{"formula": "dissociative attachment process e + HONO → H + NO2⁻ in the gas phase", "case": "parent molecule: nitrous acid", "xc": "PBE0-D3(BJ)//ωB97X-D3(BJ)", "remark": "not checked against measurements", "minimum energy thermochemically required for the reaction at 0 K [eV]": 1.01}
{"formula": "a-In–Ga–Zn–O with cation ratio In:Ga:Zn = 1:1:4", "case": "O atom (bonded to 1 In and 3 Zn; 2.70 Å from the defect) at interstitial H (charge -1; as H on metal; nearest metals Zn at 1.7 Å, Zn at 1.8 Å, Zn at 2.4 Å, Zn at 2.6 Å and Zn at 2.6 Å)", "xc": "HSE06 on r2SCAN geometries", "remark": "such values missed their lab check; a learned potential made the glass; usually not the lowest form at this charge", "NQCC C_Q for ¹⁷O [MHz]": 3.46}
{"formula": "Ru(0001) (clean surface)", "case": "Ti atom (in C4H12N2Ti; bonded to 2 N, and to 4 Ru of the surface) of the adsorbed product of the step Ti(NMe2)3* → Ti(NMe2)2* + NMe2* (earlier: Ti(NMe2)4 dissociates at its bond to NMe2), coverage 0.99 per nm²", "xc": "RPBE ΔSCF on r2SCAN+rVV10 geometries", "remark": "its lab check passed, but had no case like this; its calibration, in a metal, may not carry over; the product may have lower forms; less sure for a transition metal in a compound", "Fermi-referenced Ti 2p3/2 XPS binding energy calibrated to a single measured peak [eV]": 454.22}
{"formula": "underdense amorphous InGaZnO4 of density 5.24 g/cm³", "case": "O atom (bonded to 1 In and 2 Zn; 3.96 Å from the defect) at interstitial H (charge -1; as a hydroxyl; nearest metals Zn at 2.4 Å, Zn at 2.5 Å, Zn at 2.6 Å, In at 3.1 Å and Ga at 3.3 Å)", "xc": "LAK on r2SCAN geometries", "remark": "such values missed their lab check; a learned potential made the glass; metals trap two of the electrons, and in HSE06 such forms are almost never as stable as charge +1; includes a lasting rearrangement of the glass", "NQCC C_Q for ¹⁷O [MHz]": 4.55}
{"formula": "Au_2 cluster on the clean Ti-terminated TiN(111) surface", "case": "unreacted with the surface", "xc": "RPBE", "remark": "the same calculation in r2SCAN+rVV10 missed its lab check; the program warned about an electronic state; the slab's magnetism may be an artefact", "energy of the heaped or upright form less the flat-lying form [eV]": 2.06}
{"formula": "La-doped tetragonal (P42/nmc) Hf0.5Zr0.5O2 with La on 6.25% of cation sites and compensating vacancies on 1.56% of O sites", "case": "clamped to the polar phase's (001) plane at -2% biaxial strain, in its own lowest orientation, one quasi-random Hf15Zr15La2O63 cell", "xc": "r2SCAN+rVV10", "Q_Bader(La), mean [e]": 2.14, "Q_Bader(Hf), mean [e]": 2.73, "Q_Bader(Zr), mean [e]": 2.69, "Q_Bader(O), mean [e]": -1.36}
{"formula": "reactant complex of the gas-phase reaction Hf(CH3)2Cp2 + Si(OH)(OSiH3)3 → Hf(OSi(OSiH3)3)(CH3)2Cp + CpH", "case": "singlet; second reactant: a molecular model of a lone silanol; surface modeled: silica", "xc": "PBE0-D3(BJ)//ωB97X-D3(BJ)", "remark": "not checked against measurements", "H_rel (298 K, separated reactants as zero) [kJ mol⁻¹]": -32.9}
{"formula": "gaseous isoprene⁺", "case": "doublet, cation of: 2-methyl-1,3-butadiene", "xc": "ωB97X-D3(BJ)", "vibrational zero-point energy [eV]": 3.071}
{"formula": "amorphous InZnO_x (In/Zn = 5/1)", "case": "In atom (bonded to 6 O; to 5 O without the defect; 2.65 Å from the defect) at interstitial H (charge +1; as a hydroxyl; nearest metals In at 2.5 Å, In at 2.7 Å, In at 2.8 Å, In at 2.8 Å and In at 2.9 Å)", "xc": "LAK on r2SCAN geometries", "remark": "such values missed their lab check, which had only other elements; a learned potential made the glass", "QCC C_Q for In-115 [MHz]": -293}
{"formula": "amorphous InGaO_x (In/Ga = 2/1)", "case": "H atom (neighbours In at 1.82 Å (which has 6 O), In at 2.22 Å (5 O); nearest O at 2.64 and 2.72 Å) at an O vacancy holding one H (charge +1; as H on metal; the missing O was bonded to 2 In and 1 Ga; nearest metals In at 2.0 Å, In at 2.1 Å, Ga at 2.8 Å, In at 3.1 Å and Ga at 3.2 Å)", "xc": "HSE06 on r2SCAN geometries", "remark": "such values missed their lab check, which had only other elements; a learned potential made the glass; includes a lasting rearrangement of the glass", "NQCC C_Q for ²H [MHz]": 0.046, "electric-field-gradient (EFG) asymmetry η": 0.39}
{"formula": "a-In–Ga–Zn–O with cation ratio In:Ga:Zn = 4:2:3", "case": "O atom (bonded to 2 In and 2 Zn at 1.92 to 2.13 Å), defect-free, quenched sample 2", "xc": "r2SCAN", "remark": "such values missed their lab check; a learned potential made the glass", "NQCC C_Q for ¹⁷O [MHz]": -0.85, "electric-field-gradient (EFG) asymmetry η": 0.26}
{"formula": "diamond (C)", "case": "substitutional cobalt atom (Co_C), in its lowest form at each charge", "xc": "HSE06", "formation energy change ΔE_form of the defect in charge state 0 for a -1.5% hydrostatic change in cell volume [meV]": 344, "formation energy change ΔE_form of the defect in charge state 0 for a +1.5% hydrostatic change in cell volume [meV]": -336, "change in defect formation energy at -2% biaxial strain in the (001) plane, most favorable orientation, charge state 0 [meV]": 652, "change in defect formation energy at +2% biaxial strain in the (001) plane, most favorable orientation, charge state 0 [meV]": -914, "E_form(ε = -1%) − E_form(ε = 0), uniaxial σ ∥ [110], q = 0, lowest-energy orientation [meV]": 149, "E_form(ε = +1%) − E_form(ε = 0), uniaxial σ ∥ [110], q = 0, lowest-energy orientation [meV]": -304}
{"formula": "lone platinum adatom on suspended monolayer 1H-WSe2 with a tungsten monovacancy", "case": "at the transition state for passing through", "xc": "r2SCAN+rVV10", "deformation energy, E_def, of the 2D sheet [eV]": 0.34}
{"formula": "SiO2 on the polar faces of 4H-SiC (model 3)", "case": "C atom (bonded to 1 O at 1.48 Å and 3 Si at 1.89 to 1.91 Å; 0.8 Å into the 4H-SiC from the interface at the C face (000-1) of 4H-SiC) in a stack", "xc": "PBEsol ΔSCF on HSE06 geometries", "remark": "atoms' shifts narrowly missed their lab check; one small model of the interface", "C 1s binding energy shift relative to the average inside the 4H-SiC [eV]": 1.61, "initial-state component of the C 1s BE shift (vs. mean BE inside the 4H-SiC) [eV]": 1.37, "screening contribution to the C 1s binding energy shift relative to the average in the 4H-SiC interior [eV]": 0.24}
{"formula": "LaOs2B2", "sg": "Fddd", "case": "axes a < b < c", "xc": "r2SCAN", "lattice parameter along the a axis [Å]": 6.578, "cell parameter along the b axis [Å]": 9.183, "lattice parameter c [Å]": 10.187}
{"formula": "hydrolytic cleavage of the Si-Si bond of SiH2(OH)-SiH3 in liquid water (cluster model for Si)", "case": "3 further explicit waters, in pure water, direct path with no adduct", "xc": "r2SCAN-D4/SMD//B3LYP-D4", "remark": "this method missed its lab check", "Gibbs free energy barrier at 25 °C (largest rise from the reactants or any preceding minimum) [kJ mol⁻¹]": 98.8, "log10 of the pseudo-first-order Eyring rate constant per bond in s⁻¹ at 25 °C in pure water": -4.5}
{"formula": "hydrogenated amorphous silicon carbonitride (SiCN:H) with 39% H (modelled as Si36N22C28H54)", "case": "one NH3 molecule, at one cell's bottleneck, in a ring of 12 Si, 5 C and 7 N atoms, centred 1.38 Å from the nearest atom of the undisturbed glass, closest contact H to H 1.83 Å", "xc": "r2SCAN+rVV10", "remark": "the glass is a bond-switching model; a lower path may be missing", "hop length d over the migration barrier [Å]": 7.2, "maximum displacement of any glass atom between the initial and final states of the hop [Å]": 0.4, "migration energy E_m for that individual jump from its shallower side, computed with coarser settings [eV]": 1.64, "hopping barrier for that one jump from its deeper minimum, using coarser settings [eV]": 1.71}
{"formula": "hexagonal ZnO", "sg": "P63mc", "case": "N solute atom at an O lattice site near the I2 SF on (0001), charge -1", "xc": "r2SCAN", "remark": "not checked against measurements", "dopant segregation energy at the site closest to the fault plane, taken from the side of the polar fault with the lower dopant energy, negative values meaning segregation is favored [eV]": 0.052, "dopant segregation energy at the most favorable site near the fault, taken from the side of the polar fault with the lower dopant energy, negative values meaning segregation is favored [eV]": -0.011}
{"formula": "perovskite cell of 4 SrTiO3 units with co-substitution of 1 Sr by La and 1 Ti by Al", "case": "lowest arrangement found, (001) film at +2% biaxial strain, space group P1", "xc": "DD-PBE0 on r2SCAN+rVV10 geometries", "remark": "not checked against measurements; for one orientation of the dopants", "calculated bandgap [eV]": 3.59}
{"formula": "trigonal Al3Cu2", "sg": "P-3m1", "case": "(0001) top surface, current along [11-20], single crystal with fully diffuse surfaces", "xc": "r2SCAN + a Boltzmann size-effect model", "remark": "not checked against measurements; its bulk resistivity comes from a calculation that missed its lab check", "film resistivity ρ at t = 5 nm, T = 295 K [uOhm cm]": 22.0, "film resistivity ρ at t = 10 nm, T = 295 K [uOhm cm]": 14.3, "film resistivity ρ at t = 20 nm, T = 295 K [uOhm cm]": 10.1}
{"formula": "HF/MoSi2(10-11) (hexagonal phase, Si termination)", "xc": "RPBE//rev-vdW-DF2", "remark": "the same calculation in rev-vdW-DF2 missed its lab check on binding energies", "free energy of adsorption with harmonic vibrational contributions at 200 °C and 10 Pa [eV]": 0.85, "free energy of adsorption with harmonic vibrational contributions at 300 °C and 10 Pa [eV]": 1.04, "free energy of adsorption with harmonic vibrational contributions at 400 °C and 10 Pa [eV]": 1.22}
{"formula": "4-atom Ti cluster on clean W2N(001) in the tetragonal β-Mo2N structure type", "case": "unreacted with the surface", "xc": "r2SCAN+rVV10", "remark": "this method missed its lab check; rests on an intact structure that is metastable against reacting with the surface; the slab's magnetism may be an artefact; the surface is metastable, as it has a lower form", "energy of the heaped or upright form less the flat-lying form [eV]": 2.99}
{"formula": "aqueous conversion of [Si(C3H2O4)(C3H3O4)(OH)(H2O)2] (octahedral, singlet, ligand bound by 3 carboxyl O, protonated at carboxyl O) to [Si(C3H2O4)2(H2O)2] (octahedral, singlet, ligand bound by 4 carboxyl O)", "case": "balanced by liquid water; ligand, in any protonation state: malonate", "xc": "ωB97M-V/SMD//B3LYP-D4 with no outer waters", "remark": "not checked against measurements", "standard-state Gibbs free energy change (25 °C) [kJ mol⁻¹]": -7.5}
{"formula": "4H-SiC", "sg": "P63mc", "case": "Y on C's site, 4H polytype, quasi-cubic (k) C site, charge +3, Y relaxed off the site, like an interstitial beside a vacancy, no free-carrier scattering, averaged over directions", "xc": "r2SCAN + T-matrix and Boltzmann transport", "remark": "this method missed its lab check on dopants that give free carriers; the defect's scattering is probably a little low", "κ_L at 300 K with 1 × 10¹⁷ defects/cm³ [W/mK]": 424, "300 K lattice thermal conductivity at a defect density of 1E18 cm-3 [W/mK]": 390, "κ_L at 300 K with 1 × 10¹⁹ defects/cm³ [W/mK]": 272, "k_ph (300 K, defect conc. 1e20 cm⁻³) [W/mK]": 125}
{"formula": "NH3* + F* → NH2* + HF* on Mo(110) (10.7 F/nm² precoverage)", "case": "1.12 nm² cell", "xc": "harmonic transition-state theory on optB88-vdW//rev-vdW-DF2", "remark": "the same calculation in rev-vdW-DF2 missed its lab check on clean surfaces' barriers; an adsorbed state may be short-lived; the layer has a lower arrangement that the search missed; the layer rearranges into a higher form than its reference, and a lower one may exist", "lg(k_rev/s⁻¹) at 300 °C, site-normalised, unit coverages": 9.9}
{"formula": "SiH overlayer on NiSi(111) with both Ni and Si exposed", "case": "1.16 nm² cell", "xc": "optB88-vdW//rev-vdW-DF2", "remark": "not checked against measurements; lies above a mixture of thinner and denser layers in rev-vdW-DF2", "adsorbate formation energy averaged over the layer, 3.5 nm⁻², with chemical potentials set by SiH4(g) and H2(g) [eV]": -0.58, "adsorbate formation energy averaged over the layer, 5.2 nm⁻², with chemical potentials set by SiH4(g) and H2(g) [eV]": -0.45}
{"formula": "Se-adatom defect on free-standing monolayer PdSe2 in the pentagonal phase", "xc": "rev-vdW-DF2", "favored charge state with the Fermi energy at the gap centre [e]": 0.00}
{"formula": "two-atom system of uncharged C and Tl in free space", "case": "lowest electronic state found, relative to the separate atoms", "xc": "scalar-relativistic r2SCAN", "remark": "not checked against measurements", "pair potential V(r) at r = 0.5 Å [eV]": 791.6, "pair potential V(r) at r = 0.6 Å [eV]": 445.6, "pair potential V(r) at r = 0.7 Å [eV]": 257.5}
{"formula": "gaseous Pt(CO)2(SMe2)", "case": "name: dicarbonyl(dimethyl sulfide)platinum", "xc": "ωB97X-D3(BJ)", "vibrational zero-point energy [eV]": 2.554}
{"formula": "amorphous-phase AlOF", "case": "reaction Al* + 3 F* + 3 Hacac(g) → Al vacancy + Al(acac)3(g) + 3 HF(g) at a top Al atom (originally bonded to 4 F and 2 O), in a rebuilt form of the surface, 1.39 nm² cell", "xc": "ωB97M-V//r2SCAN+rVV10", "remark": "r2SCAN+rVV10 missed its lab check on which materials etch; one site of one small amorphous model", "overall energy of reaction per atom etched [eV]": 4.06}
{"formula": "pristine Si0.5Ge0.5(100) in the p(2×2) asymmetric-dimer configuration", "case": "recoil ejection of Ge from the surface, kick 50° from the outward normal at a random open azimuth to the Ge atom, which has 2 Ge-Ge and 1 Ge-Si bonds to the surface and is outermost, 1.22 nm² cell at 0 K", "xc": "r2SCAN", "remark": "on a coarse k-mesh that may miss the band edges", "calculated slab band gap before the recoil [eV]": 0.58}
{"formula": "the Σ3 (111)[1-10] symmetric tilt grain boundary in fcc Rh", "case": "pulled along its normal at 0 K with the lateral lattice held, 12-site bicrystal 2.7 Å across at its narrowest with boundaries 13 Å apart, 450 eV cutoff", "xc": "RPBE", "remark": "not checked against measurements; usually a few % past an instability", "ideal tensile strength (maximum normal stress) [GPa]": 32.9}